Computed values

At the r2SCAN+rVV10 with HSE06 band edges level, F-43m ZnTe(110) on P-3m1 CaMg2As2(10-11) shows a valence offset (film less substrate) of -0.407 eV and a conduction offset (film less substrate) of -0.215 eV. According to r2SCAN+rVV10, R-3m NaYS2(0001) on R-3m RbLuS2(0001) has a work of separation of 1.18 J/m², a shortest distance across of 3.05 Å and an interface dipole of 1.81 eV. According to r2SCAN+rVV10, a film of hexagonal Tc(0001) on orthorhombic Ag3PS4(010) has a shortest distance across of 2.28 Å and an interface dipole of -0.755 eV. At the r2SCAN+rVV10 level, a film of hexagonal TaSi2(10-10) on cubic GaP(110) shows a shortest distance across of 2.35 Å and an interface dipole of -1.18 eV. According to r2SCAN+rVV10, P42/mnm TaO2(100) on R-3c Al2O3(0001) has a shortest distance across of 1.83 Å and an interface dipole of 0.100 eV. At the r2SCAN+rVV10 level, Pm-3m KMgF3(100) on R-3m Ba3V2O8(01-12), fit 2 shows a work of separation of 0.681 J/m², a shortest distance across of 2.02 Å and an interface dipole of 1.09 eV. At the r2SCAN+rVV10 with HSE06 band edges level, a bilayer with PdS2 on top of MoTe2 (remark: this method failed a lab check: barrier for holes) shows a hole barrier from the lower sheet into the upper of 1.08 eV. According to r2SCAN+rVV10 with HSE06 band edges, a cubic KCl(100)/cubic Si(100) junction has a valence offset (film less substrate) of -3.55 eV and a conduction offset (film less substrate) of 1.93 eV. According to r2SCAN+rVV10 with HSE06 band edges, a fluorite CaF2(110)/cubic Ho2O3(110) junction (remark: 4f levels left out) has a valence offset (film less substrate) of -2.94 eV and a conduction offset (film less substrate) of 1.01 eV. At the r2SCAN+rVV10 with HSE06 band edges level, a hexagonal BeO(10-10)/tetragonal Ca3BN3(100) junction shows a valence offset (film less substrate) of -5.22 eV and a conduction offset (film less substrate) of 3.09 eV. At the r²SCAN level, PdHf3O8 (space group Pnc2) shows a magnetic moment of 0.0 μB/atom. According to HSE06 + spin-orbit coupling, a Ge/GaAs1−xPx (x = 0.3125) heterostructure on a (110) GaAs substrate has a hole barrier from the first layer into the second of 0.672 eV, a calculated first layer's gap of 0.711 eV and a calculated second layer's gap of 1.50 eV.